aluminum in Fm-3m, no. 225, interstitial hydrogen paired with off-centre substitutional sulfur on the aluminum site, supercell of 108 sites, d(H–S) = 2.52 Å, no host neighbors in common, CN(H–Al) = 3, CN(S–Al) = 3 | r2SCAN meta-GGA | displacement of S from the ideal lattice site: 0.78 Å